| Formula | Symmetry | Case | Method | Remark | Result |
|---|---|---|---|---|---|
| GaAlSb2 | P-4m2 | Ge on Sb's site, an ordered alloy, with the pure elements as reservoirs | rev-vdW-DF2 with HSE06 band edges | not checked against measurements | energy of defect formation with the Fermi level at the gap centre 0.31 eV; equilibrium charge state for a mid-gap Fermi level -1 e |
| gas-phase reaction Hf(CH3O)3F + CH3OH → Hf(CH3O)4 + HF | - | - | PBE0-D3(BJ)//ωB97X-D3(BJ) | the same calculation in ωB97M-V missed its lab check on transition metals' reaction enthalpies | enthalpy of reaction at 298 K 47.2 kJ/mol |